{"formula": "adsorbed CH3N on Mo(110)", "xc": "optB88-vdW//rev-vdW-DF2", "remark": "the same calculation in rev-vdW-DF2 missed its lab check", "formation energy referenced to gas-phase CH4, NH3 and H2 [eV]": -0.73}
{"formula": "reaction RuCl* + H* → Ru* + HCl* on Ru/Si-terminated CsCl-type RuSi(110)", "xc": "rev-vdW-DF2", "remark": "this method missed its lab check", "activation barrier from reactants adsorbed at infinite separation [eV]": 1.56}
{"formula": "free-standing (210) slab of antipolar orthorhombic (Pbca) Hf0.5Zr0.5O2 with 3 cation layers", "case": "indexed with a = 10.0 Å, b = 5.2 Å, c = 5.1 Å, alternating Hf/Zr layers, no adsorbates", "xc": "r2SCAN+rVV10", "remark": "not checked against measurements; it may have no barrier to the lower form; only metastable", "average nearest-neighbour bond length in cation plane 1 counted inwards from the surface (mean of upper and lower faces) [angstrom]": 2.053, "average nearest-neighbour bond length in cation plane 2 counted inwards from the surface (mean of upper and lower faces) [angstrom]": 2.145}
{"formula": "SiFI* → SiF* + I* on the Si-terminated NiSi2(111) surface", "xc": "rev-vdW-DF2", "remark": "not checked against measurements", "ΔE_rxn (species adsorbed separately) [eV]": -0.13}
{"formula": "isolated slab with 3 metal-atom layers built from bulk P42/nmc HfO2 in the (112) orientation", "case": "Miller indices referred to a 3.6 × 3.6 × 5.2 Å cell, clean surface, symmetry-constrained", "xc": "r2SCAN+rVV10", "remark": "not checked against measurements; keeps its phase only while its symmetry is held", "average nearest-neighbour bond length in cation plane 1 counted inwards from the surface (mean of upper and lower faces) [angstrom]": 2.044, "average nearest-neighbour bond length in cation plane 2 counted inwards from the surface (mean of upper and lower faces) [angstrom]": 2.029}
{"formula": "amorphous In-Ga oxide (In:Ga = 1:1)", "case": "O atom (of a hydroxyl; neighbours In at 2.13 Å (which has 5 O), In at 2.26 Å (6 O), In at 2.56 Å (6 O); H at 0.979 Å; 0.98 Å from the defect) at interstitial H (charge -1; as a hydroxyl; nearest metals In at 2.7 Å, In at 2.7 Å, Ga at 2.9 Å, In at 3.0 Å and In at 3.0 Å)", "xc": "r²SCAN", "remark": "such values missed their lab check; a learned potential made the glass; metals trap two of the electrons, and in HSE06 such forms are almost never as stable as charge +1", "¹⁷O quadrupolar coupling constant C_Q [MHz]": -5.26, "quadrupolar asymmetry parameter ηQ": 0.48}
{"formula": "amorphous SiO2 with one OH group per six Si atoms (Si36O75H6 model)", "case": "reaction Si-O + NH3 → Si-NH2 + H-O of one molecule with one Si-O bond, at one 1.62 Å bond picked for a low product, with the attacked Si bonded to 4 O, and the leaving O to 2 Si at an angle of 152° to the bond, with the molecule beside it, before it reacts", "xc": "r2SCAN+rVV10", "remark": "the glass is a bond-switching model", "distance of the departing oxygen atom from the attacked silicon atom [angstrom]": 1.62, "interatomic distance from the attacked Si center to the N of the reacting molecule [angstrom]": 4.44, "separation of the migrating hydrogen from the molecule-derived nitrogen [angstrom]": 1.02, "internuclear distance r from the migrating H to the leaving-group O [angstrom]": 5.44}
{"formula": "reaction 4/3 CoAl(s) + [CoCl2]2(g) → 4/3 AlCl3(s) + 10/3 Co(s)", "xc": "r2SCAN+rVV10//rev-vdW-DF2", "remark": "this method missed its lab check, putting depositions too far uphill", "reaction energy without zero-point or thermal corrections [eV]": -5.02, "Gibbs reaction energy at 200 °C, all gases at 1 bar each [eV]": -3.66, "Gibbs reaction energy at 300 °C, all gases at 1 bar each [eV]": -3.40, "Gibbs reaction energy at 400 °C, all gases at 1 bar each [eV]": -3.13}